Task: estimate the rev-vdW-DF2//r²SCAN+rVV10 result for an inhibitor layer of phenol (bound by phenol → C6H5O* + ½ H2) on clean W(110) (1.48 nm² surface unit cell) (remark: r2SCAN+rVV10 missed its lab check on layers' densities and losses; its electronic state is in doubt).
Answer: reaction energy per newly adsorbed molecule as the surface density rises from 2.7 to 3.4 molecules/nm² -1.02 eV

Q: What does r²SCAN+rVV10//rev-vdW-DF2 give for Ti(cyclo[CCHCHCHCHCH]) adsorbed on Si-terminated C49-TiSi2(021) (axes a < c < b) (remark: the same calculation in rev-vdW-DF2 missed its lab check)?
A: The formation energy E_f with respect to solid titanium and gaseous CH4 and H2 is 5.21 eV.

Task: estimate the r²SCAN+rVV10 result for nonpolar orthorhombic Pbcn HfO2 co-doped with 12.5% V on the cation sublattice and 6.25% N on the anion sublattice (fully relaxed, single Hf28V4O60N4 SQS) (remark: not checked against measurements).
Answer: smallest pseudocubic lattice constant 4.863 Å, middle pseudocubic lattice parameter 5.152 Å and longest pseudocubic axis 5.672 Å

Q: What does ωB97M-V//ωB97X-D3(BJ) give for the electron-induced heterolytic cleavage SiCl2Br → SiCl2⁺ + Br⁻ in the gas phase (remark: not checked against measurements)?
A: The E_th (thermochemical, 0 K) is 8.33 eV.

Task: estimate the DFT-r2SCAN result for a Ga atom (bonded to 4 O; 4.00 Å from the defect) at an O vacancy (charge 0; the missing O was bonded to 3 In and 1 Ga; nearest metals In at 1.3 Å, Ga at 2.0 Å, In at 2.4 Å, In at 2.5 Å and Zn at 3.1 Å) in amorphous indium gallium zinc oxide with an atomic ratio of In:Ga:Zn = 1:2:1 (remark: such values missed their lab check; a learned potential made the glass).
Answer: quadrupole interaction constant C_Q of the ⁷¹Ga nucleus -25.3 MHz and quadrupole asymmetry parameter η 0.80

Q: What does optB88-vdW//rev-vdW-DF2 give for CH3C(CH3)NCH* → CH3C(CH3)NC* + H* on Ni/Si-terminated NiSi(111) (remark: not checked against measurements)?
A: The ΔE of reaction with adsorbates at infinite separation is 0.12 eV.

Task: estimate the LAK on r²SCAN geometries result for an In atom (bonded to 6 O; 3.62 Å from the defect) at interstitial H (charge -1; as H on metal; nearest metals Zn at 1.7 Å, Zn at 1.7 Å, In at 2.6 Å, Ga at 3.3 Å and Zn at 3.3 Å) in InGaZnO4 (amorphous) (remark: such values missed their lab check, which had only other elements; a learned potential made the glass; usually not the lowest form at this charge).
Answer: QCC C_Q for In-115 107 MHz

Task: estimate the r²SCAN-D4//ωB97X-D3(BJ) result for the electron-induced breakup of a free Nb(O)H2 molecule into structurally rearranged NbH2⁺, a neutral oxygen atom and 2 outgoing electrons (remark: not checked against measurements).
Answer: E_th (thermochemical, 0 K) 15.01 eV

Task: estimate the ωB97M-V/SMD//B3LYP-D4 with 12 explicit outer waters result for the ligand exchange reaction [Ga(H2O)6]³⁺ + H3SiO4⁻ → [Ga(H3SiO4)(H2O)5]²⁺ + H2O in water (ligand, in any protonation state: silicate) (remark: this method missed its lab check; the method's mean absolute error on like measurements is 1.8 log units).
Answer: log10 of the complex formation constant at 25 °C 6.9 and Δ_rG° at 25 °C -39.2 kJ/mol

Q: What does CCSD(T)-corrected RPA+rSE//r²SCAN+rVV10 give for AlCl3 on a Si(100)-(2×1) slab whose dimer atoms each carry one H (molecular adsorption, coverage 0.85 nm⁻²) (remark: not checked against measurements; counts from the monomer, though the vapour can be largely dimers)?
A: The E_ad (negative values indicate attraction to the surface) is -0.74 eV.

Q: What does rev-vdW-DF2 give for the dissociation of adsorbed C2H5 to adsorbed CH3 and CH2 on N-terminated ε-TaN(10-11) (remark: this method missed its lab check)?
A: The activation energy (E_a) relative to the adsorbed reactant state is 1.29 eV.

Q: What does DFT-r2SCAN give for a substitutional tantalum impurity in diamond-cubic germanium (spin-polarized, total moment 1 μB at charge state 0 and 2 μB at charge state -1) (remark: from an extrapolated curve; such barriers missed their lab check, and real ones can be far lower)?
A: The classical hole capture barrier at charge -1 from the configuration coordinate diagram is 0.11 eV.

Q: What does HSE06-D3(BJ)//r²SCAN+rVV10 give for H2 adsorbed on AlN(0001), with NH2 on three in four of the top Al atoms and NH3 on the rest, carrying the product of Ru(tmm)(CO)3 → Ru(tmm)(CO)2* + CO (1.00 nm² surface unit cell) (remark: not checked against measurements; the polar slab has an unscreened field; the precursor's own reaction is doubtful)?
A: The adsorption energy for molecular (undissociated) adsorption, negative if favorable is -0.09 eV.

Task: estimate the rev-vdW-DF2 result for pseudomorphic V on bare TiN(111), ending in Ti (remark: the same calculation in r2SCAN+rVV10 missed its lab check on wetting; the slab's magnetism may be an artefact; a layer relaxed to another structure in this method).
Answer: ΔE per atom for adding monolayer 2 from unstrained bulk metal -0.13 eV and ΔE per atom for adding monolayer 3 from unstrained bulk metal 0.41 eV

Task: estimate the harmonic transition-state theory on optB88-vdW//rev-vdW-DF2 result for the dissociation of adsorbed MoOCl3 into adsorbed MoCl3 and O on Mo(321) (remark: the same calculation in rev-vdW-DF2 missed its lab check on barriers; it probably has a faster way to split; a reactant or product has no intact minimum; further bonds break past the saddle).
Answer: log10 of the rate constant of the forward reaction in s⁻¹ at 200 °C 8.3, log10 of the rate constant of the forward reaction in s⁻¹ at 300 °C 9.2, log10 of the rate constant of the forward reaction in s⁻¹ at 400 °C 9.9 and log10 of the reactive sticking coefficient at 300 °C 0.0

Task: estimate the DFT-r2SCAN result for off-center N on Si's site in WSi2 (space group I4/mmm) (remark: not checked against measurements).
Answer: E_f − E_f,min for N sites, W-rich limit bounded by zero native defect formation energy 0.00 eV, E_f − E_f,min for N sites, Si-rich limit bounded by zero native defect formation energy 3.91 eV and ΔE_f relative to the most stable N site (midpoint chemical potentials) 0.00 eV

Q: What does r²SCAN+rVV10 on rescaled rev-vdW-DF2 geometries give for S ingress at the Si-terminated (112) face of MoSi2 (tetragonal) (starting at the energetically preferred surface site and ending at the preferred site in the first 2.15 Å below the surface, 1.2 S atoms/nm²) (remark: not checked against measurements; the saddle leads to a state with a displaced host atom)?
A: The overall classical barrier height (ZPE excluded) is 5.81 eV.

Task: estimate the B2GP-PLYP-D3(BJ)//ωB97X-D3(BJ) result for the gas-phase dissociative electron attachment e⁻ + Si(allyl)H3 → SiH3 + allyl⁻ (remark: not checked against measurements).
Answer: E_th (thermochemical, 0 K) 2.56 eV

Q: What does HSE06 on r²SCAN geometries give for In-site-doped InAs (F-43m) with 5.6×10²⁰ Cd atoms per cm³ (3.12% of that sublattice) (periodic doping, neutral charge state, lattice vectors held at pristine r2SCAN+rVV10 values, SOC off) (remark: not checked against measurements)?
A: The hole–dopant scattering potential (rms matrix element × cell volume) for states 0.52 Å⁻¹ apart and 0.24 eV from the band edge is 50 eV Å³.

Task: estimate the r²SCAN+rVV10//rev-vdW-DF2 result for the reaction CuCl* → Cu* + Cl* on Al-terminated θ-CuAl2(001) precovered with 3.4 CH3CH(CH2)CH3 per nm² (1.46 nm² surface supercell) (remark: this method puts whole depositions too far uphill; the surface itself rearranges).
Answer: ΔE of reaction with adsorbates at infinite separation -0.62 eV

Task: estimate the ωB97M-V/SMD//B3LYP-D4 result for aqueous-phase Si–Si bond scission by water (aided by HF) in the Si(SiH3)2(OH)-SiH3 cluster model of Si (3 additional explicit water molecules, 1 M etchant, associative mechanism) (remark: this method missed its lab check; the change with temperature is unreliable).
Answer: overall free-energy barrier ΔG‡ (80 °C, largest climb from the reactants or any earlier minimum) 136.9 kJ/mol and log10(k_Eyring/s⁻¹) per bond at 80 °C with 1 mol/L etchant -7.4

Task: estimate the r²SCAN+rVV10//rev-vdW-DF2 result for the reaction SiHBr* → SiBr* + H* on Si-terminated TiSi(210) (axes b < c < a) (remark: not checked against measurements).
Answer: ΔE of reaction with adsorbates at infinite separation 0.25 eV

Q: What does ωB97X-D3(BJ) give for gaseous AlMe2(NH2)⁻ (doublet, anion of: amidodimethylaluminium) (remark: more diffuse functions might bind the anion more; the ion is at best metastable)?
A: The Al partial atomic charge (Hirshfeld) is 0.03 e, the Hirshfeld partial charge on each Me ligand is -0.35 e, the Hirshfeld partial charge on the amido ligand is -0.33 e, the Hirshfeld spin on Al is 0.73, the sum of Hirshfeld atomic spin populations within each CH3 ligand is 0.1 and the Hirshfeld spin population of the amido group is 0.08.

Task: estimate the rev-vdW-DF2 result for the step in which adsorbed CH2C(CH)O and adsorbed O react to give adsorbed CH2C(C)O and adsorbed OH on Ru(0001).
Answer: length of the breaking C-H bond in the transition state 1.48 Å, length of the forming H-O bond in the transition state 1.27 Å, magnitude of the imaginary frequency at the transition state in the rigid-slab approximation 1649 cm⁻¹, transition-state net Bader charge of the adsorbate -1.56 e and zero-point energy contribution to the forward activation barrier -0.14 eV